Computed values

4H hexagonal Ag, substitutional Lu atom (Lu_Ag) (site 2 of 2), site fraction 1/36 by TM (remark: doubtful) → mean density of states in a window of roughly ±0.4 eV centred on EF 0.282 states/eV per atom